C10H24Mn2O14 in P-1
functional: r2SCAN+rVV10
energy above the convex hull: 67 meV atom⁻¹
cohesive energy Ec: 4.47 eV per atom
mass per unit volume: 1.85 g/cm³